DFT results

With HSE06 at r²SCAN's lattice, we obtain for the Vac_N–B_Al complex in AlN (q = +1, point group Cs) an average distance between the defect B atom and 3 neighboring N atoms of 1.529 angstrom.